We ran r²SCAN+rVV10 on monoclinic K₆LaSb₃ (C2/m, No. 12) and found that its volume is 40.9 Å³ per atom.
When TaRhPt2 (Cmcm) is calculated with r2SCAN meta-GGA, the volume is 15.2 Å³ per atom.
We ran DFT (PBE) on cubic Sc₈Ru₃Ir₂ (Pm3̄m, No. 221) and found that its volume is 20.1 Å³ per atom.
We ran r²SCAN+rVV10 on monoclinic BaReO₃Cl₃ (Cc, No. 9) and found that its volume is 21.6 Å³ per atom.
We ran r2SCAN meta-GGA on orthorhombic Pb₂TiTcO₆ (Pma2, No. 28) and found that its volume is 12.6 Å³ per atom.
We ran r²SCAN+U+rVV10 on rhombohedral LiCd₁₃Ti₆Cl₃₈ (R3̄, No. 148) and found that its volume is 24.1 Å³ per atom.
When Sc2ZrAs2Se2 (P21/m) is calculated with r²SCAN+rVV10, the volume is 22.9 Å³ per atom.
We ran r²SCAN+rVV10 on tetragonal CsAgPoTe (P4/nmm, No. 129) and found that its volume is 36.9 Å³ per atom.